With HSE06, we obtain for a neutral Al-on-B antisite (next to 1 P) in Al3B2P3As2 in R3m (70-atom cell, from the pure elements) (remark: doubtful: it includes the strain energy of another functional's geometry) a formation enthalpy of -1.24 eV.
With r2SCAN, we obtain for a Cr atom occupying a vanadium lattice site (Cr_V) in L12 Co3V (substituted fraction x = 1/8) a ΔE_sub of 1.29 eV.